First-principles data

Within PET-OMat-S (machine-learned potential), Al5P2AsSb2 [R3m] is found to have a Voigt–Reuss–Hill shear modulus of 34.46 GPa, a modulus of elasticity (Hill average) of 87.12 GPa, a C11 of 109.7 GPa, a C12 of 36.57 GPa, a C13 of 33.50 GPa and a C33 of 127.9 GPa.
Within PET-MAD-S 1.6 (machine-learned potential), Ba2ZnF6 [P-3m1] is found to have an atomic volume of 14.5 A^3/atom.